bare β-Ga2O3 (010) surface, reacted HF (split into F (on Ga) and H (on O)), coverage 0.73 per nm² / r²SCAN on r²SCAN+rVV10 geometries (remark: the surface is metastable, as it has a lower form; other products may be lower) / shift of the vacuum level by the adsorbate (relative to the adsorbate-free surface) -0.26 eV
entrance-channel complex of the gas-phase Sn(CH3)F3 + HF → SnF4 + CH4 protolysis, singlet / PW6B95-D3(BJ)//ωB97X-D3(BJ) (remark: not checked against measurements) / enthalpy at 298 K relative to the separated reactants -27.6 kJ/mol
tungsten trioxide (WO3) in P2_1/c, monoclinic, Zn replacing W / DD-RSH-CAM (remark: set by a bond between the host's own atoms, which hardly bind the guest) / transition level above valence band (+2/+1) 0.52 eV / transition level below conduction band (+2/+1) 3.34 eV
m-hafnium oxide, H–Ta defect pair (H(i)–Ta(Hf)), net spin 1 μB at charge -1 and 2 μB at charge -2, in a metastable form at charge -1 / DD-r²SCAN (remark: the pair isn't bound at some charges; such values missed their lab check) / vertical photoionization energy (electron release from charge -2) 1.80 eV